DFT results

Within PBE0-D3(BJ)//ωB97X-D3(BJ), the protolysis reaction RhCl(CO)₂(g) + (CH₃)₃CNH₂(g) → Rh((CH₃)₃CNH)(CO)₂(g) + HCl(g) (remark: the same calculation in ωB97M-V missed its lab check on transition metals' reaction enthalpies) is found to have a ΔH_rxn at 298 K of 66.8 kJ/mol.